Computed values

crystal	system	theory	remark	¹⁷O isotropic hyperfine coupling constant [MHz]	¹⁷O hyperfine coupling Axx (smallest-magnitude principal value) [MHz]	intermediate-magnitude ¹⁷O A-tensor principal component [MHz]	largest-magnitude principal component of the oxygen-17 hyperfine interaction [MHz]
non-crystalline In–Ga–Zn oxide with [In]:[Ga]:[Zn] = 4:1:1	O atom (neighbours In at 2.15 Å (which has 4 O), In at 2.22 Å (5 O), In at 2.27 Å (6 O), In at 2.31 Å (6 O); 2.85 Å from the defect) at an O vacancy with one H 2.9 Å away (charge 0; as H on metal; the missing O was bonded to 3 In and 1 Zn; the metals nearest to the vacant site are In at 2.1 Å, In at 2.2 Å, Zn at 2.3 Å, In at 2.3 Å and In at 3.6 Å)	r²SCAN	not checked against measurements; a learned potential made the glass; it may ionize in a larger cell; this form is never the stable one in HSE06	-45.5	-36.4	-36.5	-63.6